{"formula": "CH3C(CH)CHC(CH)CH3 adsorbed on Ru(10-15)", "xc": "rev-vdW-DF2", "shortest bond from adsorbate C to surface Ru [Å]": 2.04, "longest C-C bond length within the adsorbate [Å]": 1.51}